At the HISS level, a V_O–2H complex near the a-HfO₂/monolayer WS₂ interface (1.1 Å deep in a-HfO₂, measured from interface 1) (remark: one site in one model; a metastable level in HSE06; the same calculation in HSE06 missed its lab check) shows a CTL (+1/0) referenced to the VBM of single-layer WS₂ of 1.30 eV.